| compound | space group | case | method | remark | result | expt. |
|---|---|---|---|---|---|---|
| GeTiO3 | - | Sb substituting for Ge in a sheet, 1 in 6 | PBEsol | - | total spin magnetic moment of the cell 1 μB; highest spin magnetic moment among all atomic sites 0.115 μB | - |
| ZrN(10-10) slab | P63/mmc | 8.2 Å thin film | LDA | - | density of states within about 0.2 eV of the Fermi energy 0.387 states/eV per atom | - |
| InGaAl2N4 | Pm | neutral Al vacancy (site 2 of 2), 32-atom cell | r2SCAN | - | theoretical largest energy gap near the Fermi level 1.316 eV; theoretical electronic gap between occupied and empty levels 0.442 eV | - |
| Al2SbAs | P-4m2 | - | GW (G0W0@PBEsol) | - | theoretical energy gap 1.21 eV | - |
| Al3In3SbP3As2 | Cm | - | MACE-MPA-0+D3(BJ) (machine-learned potential) | - | B0 73 GPa | - |
| TaScB4 | Pmmm | neutral point defect H(i), supercell size: 24 atoms, reference: pure elements | PET-OMAD-S (machine-learned potential) | - | ΔEf 1.06 eV | - |
| Zn2SSe(10-10) slab | P63mc | 3.4 Å thin film | PBE | - | valence band maximum below the vacuum level 5.78 eV | - |
| GeSi3(010) slab | Pmn21 | 7.8 Å layer with hydrogen surface passivation | HSE06@PBE | - | conduction band minimum below the vacuum level 3.27 eV | - |
| AlIn3P3Sb | Pmm2 | - | r2SCAN | - | average volume per atom 26.3 Å³ per atom | - |
| HfSnSe2Te2 | Pm | - | PET-OMat-S (machine-learned potential) | doubtful: it includes the strain energy of another functional's geometry | E_f -0.62 eV atom⁻¹ | - |
| IrNbSi(001) slab | Pnma | 3.6 Å thin film | PBEsol | - | surface energy σ 2.80 J/m2 | - |
| zinc-blende InSb | F-43m | neutral In-on-Sb antisite, 32-atom cell, Sb-rich | PBE | - | ΔEf 1.69 eV | - |
| WTe2 | - | freestanding sheet, at an in-plane biaxial strain of -0.75% | revPBE | - | conduction band minimum below the vacuum level 3.39 eV | - |
| Al4TeSe2S | P3m1 | point defect Si(Al) (site 4 of 4), (0001) biaxial strain ε∥ = +0.75% (ordered-cell indexing), 1 of 16 sublattice sites | PBE+D3(BJ) | doubtful | total spin magnetic moment of the cell 0.334 μB; highest spin magnetic moment among all atomic sites 0.033 μB | - |
| GaAl5N4P2 | P31m | - | LDA | - | conduction-band effective mass 0.22 m0 | - |
| ZrCaO3(11-20) slab | P3m1 | 5.3 Å thin film | PBEsol | - | valence band maximum below the vacuum level 5.11 eV | - |
| hexagonal GaTe | - | freestanding sheet, 4L | PBE+D3(BJ) | - | cleavage energy Ecl 0.32 J/m2 | - |
| Cd2AsCl | P3m1 | - | PBE | - | lowest zone-center optical phonon frequency (negative if imaginary) 28.23 1/cm | - |
| SnO2 | P3221 | (0001) surface, 6.3 Å film | HSE06 | - | valence band maximum below the vacuum level 8.91 eV | SnO2 (P42/mnm): ionisation energy = 7.9 eV |
| GaLiCs2H5F | Cm | - | PBEsol | - | theoretical density 3.781 g/cm³; nearest-neighbor distance averaged over all atoms 1.970 Å; cell parameter a 10.79 Å; unit-cell parameter b 6.092 Å; lattice constant c 4.899 Å; lattice parameter β (conventional cell) 90.04 degrees | - |
| GaInPt(110) slab | F-43m | 4.4 Å thin film | WC | doubtful: it includes the strain energy of another functional's geometry | surface energy σ 0.99 J/m2 | - |
| D019 Rh3Mo | P63/mmc | neutral point defect V(Rh), calculated in a cell of 24 atoms | PBE | - | mean outward NN displacement Δr around the defect -0.040 Å; maximum atomic displacement in the host lattice 0.069 Å | - |
| BiSbTe3 | R3m | freestanding sheet, 1-layer-thick film | PBE+D3(BJ) | - | theoretical energy gap 0.82 eV | - |
| Al6As5P | Cm | - | HSE06 | - | theoretical energy gap 2.17 eV | - |
| AlScY2O6 | R3 | - | PBEsol | - | conduction-band effective mass 1.09 m0 | - |
| KAlF4 | I-4m2 | (100) surface, 14.6 Å film | HSE06@PBE | - | conduction band minimum below the vacuum level 2.40 eV | - |
| InAlPSb | R3m | (11-20) surface, 10.7 Å film | PBEsol | - | valence band maximum below the vacuum level 5.02 eV | - |
| K4HfCS6 | Imm2 | (010) surface, 5.7 Å film | PBEsol | - | surface energy σ 0.26 J/m2 | - |
| NiCu3 | Pmmm | (110) surface, 6.2 Å film | r2SCAN | doubtful: it includes the strain energy of another functional's geometry | surface energy σ 1.70 J/m2 | - |
| HfNi | - | (001) film, about 8 Å thick, with Ti for the outermost Hf | PBEsol | - | work function φ 4.20 eV | - |
| Cd6Se5S | P31m | - | PET-OMAD-S (machine-learned potential) | - | Hill-averaged shear modulus GH 14.52 GPa; Young's modulus (Voigt–Reuss–Hill average) 39.90 GPa; E_mix (ref. CdSe and CdS, both P63mc) 1.555 meV atom⁻¹; polycrystalline Poisson's ratio ν (Hill average) 0.374; isotropic aggregate VP 3.608 km/s; transverse acoustic velocity vT in polycrystalline form 1.620 km/s | - |
| AlBN2(11-20) slab | R3m | 11.4 Å thin film | PBEsol | doubtful: the cells may differ in a second way, such as a distortion that only some of them made, so their differences needn't come from the stated change | conduction band minimum below the vacuum level 2.51 eV | - |